hexagonal SrCdS2 [P63mc] was studied in r2SCAN, where its magnetic moment equals 0.00 μB/atom. calciborite (calcium metaborate) was studied in r2SCAN, where its modulus of rigidity equals 59 GPa and its Young's modulus E equals 151 GPa. rhombohedral AlSn2Bi [R3m] was studied in r²SCAN+rVV10, where its ΔHf equals 0.04 eV/atom. Within r²SCAN+U, Cs2Fe2HfO3(PO4)2 [R32] is found to have a modulus of rigidity of 36 GPa and a Young's modulus E of 95 GPa. Within HSE06 with spin-orbit coupling, orthorhombic HgCd2Te3 [Imm2] is found to have a minimum direct gap minus fundamental gap from HSE06 with spin-orbit coupling of 0.00 eV and an Eg(HSE06) − Eg(HSE06+SOC) of 0.30 eV. Within r²SCAN+rVV10, YIF8 [P1] is found to have a density of 3.19 g/cm^3, a ΔE vs. competing phases of 153 meV atom⁻¹ and a cohesion energy of 3.99 eV/atom. monoclinic MgTiNb2 [P21/m] was studied in r2SCAN (remark: the magnetic order is undecided), where its maximum local moment m_max equals 0.83 Bohr magnetons, its μ_0M_s equals 0.02 T, its spin polarization ratio at the Fermi energy (absolute value) equals 1 % and its energy gain of the FM state over the most stable alternative spin configuration equals 0.0 meV per magnetic atom. Within r2SCAN, tetragonal Nb2CoC2 [I4/mmm] (remark: the magnetic order is undecided) is found to have a maximum local moment m_max of 1.23 Bohr magnetons, a μ_0M_s of 0.00 T, a spin polarization ratio at the Fermi energy (absolute value) of 0.00 % and an energy gain of the FM state over the most stable alternative spin configuration of -2.5 meV per magnetic atom. Within r²SCAN with independent particles and HSE06's gap, at long wavelengths, monoclinic Na8CeZr3O12 [C2] (gap: HSE06, wavelength: 589, thickness: 500) is found to have a zero-frequency IPA refractive index n(0) of 1.80 and a static birefringence Δn (IPA) of 0.082. Within r²SCAN+rVV10, the (1 1 0) surface plane of tetragonal Ga2GeS [I-42d] is found to have a surface formation energy of 0.79 J m-2. Within r2SCAN, Nb5MoSb2 [P-4m2] is found to have a density of 9.26 g/cm^3, a ΔE vs. competing phases of -3 meV atom⁻¹, a cohesion energy of 5.68 eV/atom and an electronic density of states at the Fermi level N(EF) of 0.38 per eV per atom. Within HSE06, orthorhombic BiICl2 [Cmcm] is found to have a calculated minimum direct band gap of 2.98 eV and a calculated band gap with SOC of 2.08 eV. rhombohedral Tl6IrO12 [R-3] was studied in r2SCAN, where its modulus of rigidity equals 43 GPa and its Young's modulus E equals 117 GPa. Within r²SCAN+rVV10, trigonal Sc2Ge2Te5 [P-3m1] is found to have a V/N of 29.1 Å^3/atom. Within r2SCAN, monoclinic Cs5GeO3(NH)(NH2) [C2/m] is found to have a ΔE vs. competing phases of 4 meV atom⁻¹. hexagonal Y2PtAs2 [P63mc] (compare: mixture) was studied in LDA, where its volume V calculated within the local density approximation (LDA) equals 20.78 Å^3/atom and its LDA formation energy equals -1.396 eV/atom.